First-principles data

Ti4W in C2/m
functional: DFT (r2SCAN)
mean distance from the Ti site to its 8 nearest neighbours: 2.826 Å